## Mo4Si3Ge in C2/m
PBEsol results
remark: doubtful: it relaxed to a cell whose proportions differ from the given one's by over 8%
mean atomic volume: 14.6 A^3/atom